Cu2ZnSiS4 (space group Pmn21)
functional: r2SCAN+rVV10
formation energy: -0.68 eV per atom

B2 IrAl (space group Pm-3m, #221), (221) surface plane
functional: DFT (r2SCAN)
surface energy: 2.43 J/m²